Calculated properties

DFT-PBEsol gives Nb1 Ru3 Ta1 Ti1 (#38) ((010)-plane biaxial strain: -1.2%) a density of states within about 0.2 eV of the Fermi energy of 0.784 states/eV per atom, a strain energy per atom of 5.649 meV per atom and a mean in-plane stress (negative in compression) of -4.659 GPa.